Compound; Space group; Theory; Total magnetic moment per atom [μB/atom]
triclinic Ti6Nb2Pd; #2; r2SCAN meta-GGA; 0.00
trigonal Gd3AsS2; #164; r2SCAN meta-GGA; 0.00
TaMn3Ni12; P4/mmm; r2SCAN meta-GGA; 1.02
tetragonal Ti5Pd3; #123; r2SCAN meta-GGA; 0.00
tetragonal HfMnAl2; #123; r2SCAN meta-GGA; 0.00
triclinic Mn2FeRuN4; #1; r2SCAN meta-GGA; 0.00
tetragonal MoNi6Cu; #123; r2SCAN meta-GGA; 0.06
TiVP2; P-3m1; r2SCAN meta-GGA; 0.00
tetragonal Ti5Mn4Cu; #123; r2SCAN meta-GGA; 0.00
monoclinic Rh2Pt5; #12; r2SCAN meta-GGA; 0.57
tetragonal FeBe12; #139; r2SCAN meta-GGA; 0.00
orthorhombic BaCu(PO4)F; #19; r2SCAN meta-GGA; 0.12
tetragonal MnNi12Ga3; #123; r2SCAN meta-GGA; 0.52
cubic Li6MnBr8; #225; r2SCAN+U; 0.00
monoclinic FeCo8Ir2; #12; r2SCAN meta-GGA; 1.76
orthorhombic MoF5; #57; r2SCAN+U+rVV10; 0.00